Computed values

| crystal | symmetry | system | theory | remark | defect formation energy [eV] |
|---|---|---|---|---|---|
| HgZn5Te6 | P-4m2 | neutral Zn vacancy (site 2 of 3), 24-atom supercell, referenced to the pure elements | HSE06 hybrid DFT | doubtful: it includes the strain energy of another functional's geometry | 3.2 |
| Sc4GaC2Sb | P-6m2 | neutral C vacancy, 32-atom supercell, referenced to the pure elements | MS1 | doubtful: it includes the strain energy of another functional's geometry | 1.6 |
| LaPd9In2 | P4/mmm | neutral Pd vacancy (site 1 of 4), 24-atom supercell, referenced to the pure elements | SG4 | doubtful: it includes the strain energy of another functional's geometry | 1.5 |
| CaLaRh2 | P4/mmm | neutral La-on-Ca antisite, 32-atom supercell, referenced to the pure elements | r2SCAN meta-GGA | - | -0.5 |
| Zn6S5Te | C2 | neutral S vacancy (site 3 of 3), 36-atom supercell, referenced to the pure elements | DFT (PBEsol) | - | 3.4 |
| InAl3P3As | R3m | neutral P vacancy (next to 1 Al and 3 In), 32-atom supercell, referenced to the pure elements | PBEsol+D3(BJ) | doubtful: it includes the strain energy of another functional's geometry | 2.7 |
| Hf2CSe MAX phase | - | neutral Hf vacancy, 32-atom supercell, referenced to the pure elements | r2SCAN meta-GGA | - | 3.6 |
| TiNiC | P-62m | neutral Ti-on-Ni antisite, 27-atom supercell, referenced to the pure elements | DFT (PBEsol) | - | 0.6 |
| Cd2Hg2SeTe3 | Amm2 | neutral Se-on-Hg antisite, 32-atom supercell, referenced to the pure elements | r2SCAN meta-GGA | - | 1.5 |
| BeZnTe2 | P-4m2 | neutral Zn vacancy, 32-atom supercell, referenced to the pure elements | r2SCAN+D3(BJ) | - | 2.5 |
| ordered Ge0.6Si0.4 | I-4m2 | neutral Si vacancy (site 2 of 2), silicon-rich, 30 atoms/cell | DFT-LDA | doubtful: it includes the strain energy of another functional's geometry | 3.0 |
| Ag2Te2Se | P-1 | neutral H at an interstitial site, 30-atom supercell, referenced to the pure elements | optB88-vdW | doubtful: it includes the strain energy of another functional's geometry | 0.6 |
| InGaSe3 | C2/m | neutral Ga-on-In antisite, 30-atom cell, from the pure elements | HSE06+D3(BJ) | doubtful: it includes the strain energy of another functional's geometry | 0.2 |
| Hf2Zr5C7 | R-3m | neutral C vacancy (site 2 of 4), 42-atom cell, from the pure elements | r2SCAN+SOC | doubtful: it includes the strain energy of another functional's geometry | 1.1 |
| Pt3Sn4 | R-3m | neutral Sn vacancy (6-fold site), 28-atom cell, Sn-rich | DFT (PBEsol) | - | 2.6 |
| YAuBi2 | P4/mmm | neutral Au vacancy, 32-atom supercell, referenced to the pure elements | vdW-DF-cx | doubtful: it includes the strain energy of another functional's geometry | 0.6 |